Crystal	Symmetry	Functional	Result
K₂CsBO₃	Pmmn	r2SCAN	mean Bader atomic volume of cesium 35.1 Å³; mean Bader atomic volume of potassium 18.6 Å³; mean Bader atomic volume of boron 1.7 Å³; mean Bader atomic volume of oxygen 18.0 Å³
PdFe₂Sr₃O₉	P3̄m1	r2SCAN+U	mean Bader atomic volume of strontium 15.3 Å³; mean Bader atomic volume of iron 6.7 Å³; mean Bader atomic volume of palladium 10.2 Å³; mean Bader atomic volume of oxygen 11.8 Å³